{"compound": "TiSi₂O₆", "space_group": "C2", "system": "+0.75% biaxial strain in the (001) plane", "method": "DFT (PBE)", "remark": "doubtful", "electron effective mass m* [mₑ]": 4.67}
{"compound": "ZnSnO₂", "space_group": "Pmm2", "method": "HSE06@PBE", "theoretical Eg [eV]": 1.9}
{"compound": "Hf₂Zr₃O₁₀", "space_group": "R-3m", "system": "at 2 GPa", "method": "DFT (PBEsol)", "electron effective mass m* [mₑ]": 0.84}
{"compound": "CoSi (cobalt monosilicide)", "space_group": "P6₃/mmc", "method": "DFT (PBE)", "density of states within about 0.2 eV of the Fermi energy [states/eV per atom]": 0.497, "mean carrier speed at the Fermi energy [10⁵ m/s]": 5.441}
{"compound": "Ba2ZrTiO6", "space_group": "P4/mmm", "system": "-2% biaxial strain in the (110) plane", "method": "DFT (r2SCAN)", "E_strained − E_unstrained [meV/atom]": 13.57, "half-trace of the in-plane stress tensor (compression negative) [GPa]": -7.875}
{"compound": "TiRuO₃", "space_group": "R3c", "method": "DFT (r2SCAN)", "electron effective mass m* [mₑ]": 1.44}
{"compound": "WMoGeSi₃", "space_group": "Amm2", "system": "-2.25% uniaxial strain along [001], other dimensions held", "method": "DFT (PBE)", "remark": "doubtful", "density of states within about 0.2 eV of the Fermi energy [states/eV per atom]": 0.093}
{"compound": "SrCrAlO4", "space_group": "C2", "method": "DFT (r2SCAN)", "net spin moment [μB per atom]": 0.4}